Computed values

Crystal; Symmetry; Case; Method; Remark; Result
FeCoB2; Amm2, no. 38; +3% biaxial strain in (100), no Poisson relaxation; DFT (PBEsol); doubtful: a reported test of magnetic order or of stability may not show what is said of it; largest spin moment on one atom 1.069 μB
Mn3HgS4; Pmm2; -; DFT (PBEsol); not the ground state; net magnetic moment 1.9 μB per atom